Computed values

compound; symmetry; case; theory; remark; result
diamond cubic silicon; -; indium at a substitutional site neighboring the copper interstitial, net charge 0 e; DFT (r2SCAN); "such values missed their lab check; one k-point can split like atoms by about 0.3 eV; the frozen core may make Si's shifts 10 to 20% too large"; "initial-state chemical shift of the Si 2p binding energy with respect to the defect-free host, averaged over 3 atoms located 4.9 Å from the center of the defect -0.10 eV; initial-state chemical shift of the Si 2p binding energy with respect to the defect-free host, averaged over 2 atoms located 5.7 Å from the center of the defect 0.18 eV"
amorphous Si3N4 film surface with NH2 and NH site densities of 4.3 and 4.3 nm⁻², respectively; -; "reaction [C4H10O3Si]H* + Hf(NMe2)4 → [C4H10O3Si]Hf(NMe2)3* + HNMe2 (Hf(NMe2)4 = tetrakis(dimethylamido)hafnium) at a full inhibitor layer of butyltrihydroxysilane (bound by Si(nBu)(OH)3 + NH2* → SiC4H11O3* + NH3; 3.4 per nm²), 1.16 nm² supercell, gas pressure 10 Pa"; transition-state theory on HSE06-D3(BJ)//r2SCAN+rVV10; "not checked against measurements; its edge-sharing tetrahedra may be unusually reactive; one patch of a glass that a learned potential made; the slab has a lower form; with estimated vibrations"; "activation energy for reaction out of the adsorbed state from the Arrhenius equation at 250 °C 0.67 eV; decadic logarithm of the rate coefficient in s⁻¹ for reaction out of the adsorbed state at 250 °C 1.9; log10 of the rate constant of the reverse reaction in s⁻¹ at 250 °C 4.0; log10 of the probability of reaction per gas-surface collision at 250 °C -10.7"
wurtzite AlN; P63mc; interstitial Au, in the lowest form on its migration path; DFT (r2SCAN); not checked against measurements; "V_rel (q = +1, EF = VBM) 20.3 Å³; relaxation volume of the defect with charge +1, electron chemical potential at the CBM 27.1 Å³"
NbP; I41md; free-standing 0.66 nm thick (112) film, 6 atomic layers, unlike faces with the top one Nb-terminated; DFT (r2SCAN); "magnetic here, unlike the bulk, perhaps spuriously; functionals differ widely on its moments"; g(EF), electronic density of states per atom at the Fermi level 0.345 states/(eV atom)